DFT results

At the harmonic transition-state theory on RPBE//rev-vdW-DF2 level, the reaction NH3* → NH2* + H* on Mo(110) precovered with 7.1 CO per nm² (1.12 nm² cell) (remark: the layer rearranges into a higher form than its reference, and a lower one may exist; any barrier to entering the layer is left out) shows a log10 of the reaction probability per collision from the gas (300 °C, if the layer doesn't block it) of -7.0.
At the harmonic transition-state theory on optB88-vdW//rev-vdW-DF2 level, the reaction NH3* → NH2* + H* on Ru(0001) precovered with 1.9 chd per nm² (1.59 nm² cell, chd: 1,3-cyclohexadiene) (remark: the same calculation in rev-vdW-DF2 missed its lab check on clean surfaces' barriers; any barrier to entering the layer is left out) shows a log10 of the reaction probability per collision from the gas (300 °C, if the layer doesn't block it) of -3.2.